Formula & Space group & System & Theory & Remark & Result \\
\hline
ZrFe$_{3}$Si$_{2}$ (201) surface & No. 12 & - & DFT-r2SCAN & - & surface energy 2.01 J/m2 \\
CsSbSe$_{2}$ & No. 14 & - & DD-RSH-CAM with spin-orbit coupling & - & calculated band gap 2.32 eV \\
NiAs-type titanium monoarsenide (10-10) surface & - & - & DFT-r2SCAN & - & work function 4.69 eV \\
ScSeS & No. 2 & - & DFT-HSE06 & - & calculated least direct gap 1.86 eV \\
ScGa$_{3}$N$_{4}$ & No. 8 & native gallium interstitial & the study of a defect (r2SCAN, against HSE06's band edges) & - & defect's formation energy in mid-gap, under the growth that favours it 3.51 eV; interstitial's formation energy in mid-gap, from its element 3.51 eV \\
Ti$_{2}$Mn$_{4}$Al$_{3}$ & No. 139 & - & DFT-r2SCAN & - & bulk modulus 82 GPa \\
LaLuO$_{3}$ (lanthanum lutetium oxide) & No. 62 & (001) face & DFT-r2SCAN & - & surface energy 1.30 J/m2 \\
Mg$_{2}$Ga$_{2}$SeS$_{4}$ (0001) surface & No. 164 & - & r2SCAN+rVV10 & - & surface energy 0.13 J/m2 \\
Mn$_{2}$Zn$_{5}$ & No. 15 & - & DFT-r2SCAN & - & volume 14.1 Å³/atom \\
Pd$_{7}$In & No. 139 & - & revTPSS & - & energy of formation -0.26 eV/atom \\
HfZr$_{5}$N$_{3}$ (102) surface & No. 12 & - & DFT-r2SCAN & - & surface energy 1.80 J/m2 \\
LaIrIn2 & Cmcm & - & DFT-r2SCAN & - & density 9.96 g/cm³; cohesive energy 4.66 eV/atom; states at Fermi level 0.46 per eV per atom \\
NiCu$_{2}$ & No. 164 & - & DFT-r2SCAN & the magnetic order is undecided & largest atomic moment 0.41 μB; magnetisation 0.00 T; size of the spin polarisation at Fermi level 0.00 %; lead of parallel spins over the best other order -1 meV per magnetic atom \\
Ca$_{2}$FeN$_{2}$ & No. 12 & - & DFT-r2SCAN & - & density 3.49 g/cm³; energy above competing phases -27 meV/atom; cohesive energy 4.58 eV/atom \\
MoRh$_{2}$ & No. 62 & - & DFT-r2SCAN & - & bulk modulus 291 GPa \\
Mg$_{2}$Al$_{7}$ & No. 162 & - & DFT-r2SCAN & - & volume 17.2 Å³/atom \\
La$_{2}$ZnO$_{4}$ & No. 138 & - & r2SCAN for the defects, against the other code's G0W0 band edges & - & p-type doping limit above G0W0's valence-band top 0.14 eV \\
Rb$_{2}$O$_{2}$ (dirubidium peroxide) & No. 71 & (011) face & DFT-r2SCAN & - & ionization energy 1.74 eV \\
CdZnTe$_{2}$ & No. 122 & - & DFT-HSE06 & - & volume 32.0 Å³/atom \\
ZrIrAl (10-11) surface & No. 189 & - & DFT-r2SCAN & - & surface energy 1.93 J/m2 \\
HfZr$_{2}$C$_{2}$ & No. 70 & - & DFT-r2SCAN & - & volume 15.5 Å³/atom \\
Co$_{2}$FeO$_{4}$ (iron cobaltite) & No. 74 & - & HSE06 (on a learned potential's structures, which DFT didn't relax again where its forces were small, with any size correction from that potential's own relaxations, and in HSE06's lattice) & here with no correction for the supercell's size & migration barrier for O by vacancies along the easiest path, by HSE06 1.24 eV \\
Ba$_{6}$Si$_{2}$O (010) surface & No. 14 & - & DFT-r2SCAN & - & surface energy 0.34 J/m2 \\
Fe$_{64}$Si$_{63}$As & No. 221 & - & DFT-r2SCAN & - & energy of formation -0.25 eV/atom \\